(110) Au3Cu2Ge surface (P4/mmm, No. 123), 8.8 Å film
functional: hybrid DFT (HSE06)
vacuum work function: 4.88 eV

(101) SrCa2Ga2 surface (P4/mbm, No. 127), 7.7 Å film
functional: v2-sregTM
vacuum work function: 2.90 eV

(101) Nb4NiP surface (P4/mcc, No. 124), 5.8 Å film
functional: DFT (PBEsol)
vacuum work function: 4.07 eV

Cu3BiS4 (Pmn21), (110) surface, 9.9 Å film
functional: DFT (r2SCAN)
vacuum work function: 5.02 eV